Calculated properties

With r²SCAN+U, we obtain for triclinic Fe₃As₂O₁₆ [P-1, #2] a pressure coefficient of the band gap dE_g/dP of -76.8 meV/GPa, a calculated volume deformation potential of the band gap a_V of 2.76 eV, a calculated a_V (lowest direct gap) of 2.37 eV, a d ln M/d ln V of 0.22 and a modulus of hydrostatic compression of 35.9 GPa.
With r²SCAN+U, we obtain for monoclinic VSmO₃ [P2₁/c, #14] (remark: 4f levels left out; 4f moments left out) a pressure coefficient of the band gap dE_g/dP of -3.7 meV/GPa, a calculated volume deformation potential of the band gap a_V of 0.72 eV, a calculated a_V (lowest direct gap) of 0.75 eV, a d ln M/d ln V of 0.28 and a modulus of hydrostatic compression of 196 GPa.